Formula, System, Theory, Remark, Vertical emission energy if radiative (hole capture at charge -1) [eV], Vertical photoionization energy (hole release from charge 0) [eV]
monoclinic HfO₂, "iridium interstitial, net spin 1 μB at charge 0 and 0 μB at charge -1, in a metastable form at charge -1", DFT-r2SCAN, one charge is never the lowest (negative U); the host also self-traps holes; such energies were too low in their lab check, 1.88, 4.40